First-principles data

decomposition of surface-bound CH3CHCHC to surface-bound CH3CCHC and hydrogen adatom on Ru(10-15) by rev-vdW-DF2 (remark: this method missed its lab check) => ETS − EIS, with the adsorbed reactant as initial state 0.25 eV
the reaction MoO(OH)* → MoO* + OH* on Mo(321) by optB88-vdW//rev-vdW-DF2 (remark: the same calculation in rev-vdW-DF2 missed its lab check) => ETS − EIS, with the adsorbed reactant as initial state 0.58 eV